DFT results

Within r²SCAN+rVV10, the reaction HfI4 → HfI3* + I* at a full inhibitor layer of aniline (bound by aniline → C6H6N* + ½ H2; 2.7 per nm²), less one molecule per cell, on W(110) (clean surface) (1.48 nm² of surface per supercell) is found to have a qB(reacting Hf, TS) from Bader charge analysis of 1.63 e and a qB(reacting I, TS) from Bader charge analysis of -0.41 e.